Calculated properties

Within AM05, Lu2Ni2O7 [Fd-3m] is found to have a hole effective mass (harmonic mean over directions) of 1.484 m0.
Within TASK, triclinic C6H16Al2Cl4N2 [P-1, No. 2] (at 0.5 GPa) is found to have a hole effective mass (harmonic mean over directions) of 3.176 m0.
Within GGA-PBEsol, RbKH2S2O6 [P1] (-1.5% uniaxial strain along [001]) (remark: doubtful) is found to have a hole effective mass (harmonic mean over directions) of 4.438 m0.
Within TM, orthorhombic Ca3PbSe4 [Imma, No. 74] is found to have a hole effective mass (harmonic mean over directions) of 0.214 m0.
orthorhombic ordered Mg0.25Zn0.25Hg0.5Se0.25Te0.75 [Aem2, No. 39] was studied in GGA-PBEsol (remark: doubtful: the gap is so narrow that the bands may be inverted), where its hole effective mass (harmonic mean over directions) equals 0.383 m0.
VS2H [R3m] (+3% uniaxial strain along [1-100], other dimensions held) was studied in DFT-LDA, where its hole effective mass (harmonic mean over directions) equals 2.036 m0.
tetragonal AgAlSiTe4 [I-4, No. 82] (+2.4% uniaxial strain along [001]) was studied in GGA-PBEsol, where its hole effective mass (harmonic mean over directions) equals 0.245 m0, its strain energy per atom equals 1.676 meV per atom and its σ_uniaxial (tensile > 0) equals 0.788 GPa.
Within GGA-PBEsol, trigonal Mg2SiS4 [P-3m1, No. 164] (+1% uniaxial strain along [11-20]) is found to have a hole effective mass (harmonic mean over directions) of 2.169 m0, a strain energy per atom of 0.325 meV per atom and a σ_uniaxial (tensile > 0) of 0.551 GPa.
Within SCAN, cubic CsPbCl3 [Pm-3m, No. 221] (-1% biaxial strain in the (001) plane) is found to have a hole effective mass (harmonic mean over directions) of 0.191 m0, a strain energy per atom of 1.853 meV per atom and a direction-averaged in-plane stress σip (positive for tension) of -0.724 GPa.
monoclinic K4RuO4 [C2/m, No. 12] was studied in GGA-PBEsol (remark: doubtful: the gap is so narrow that the bands may be inverted), where its hole effective mass (harmonic mean over directions) equals 7.414 m0.
Within DFT-LDA, monoclinic C6Cl4S6Ru2 [C2/m, No. 12] (at 2 GPa) is found to have a hole effective mass (harmonic mean over directions) of 1.050 m0.
monoclinic C12H28NiP2Se4 [P21/c, No. 14] (at 4.5 GPa) was studied in DFT-LDA (remark: doubtful), where its hole effective mass (harmonic mean over directions) equals 8.419 m0.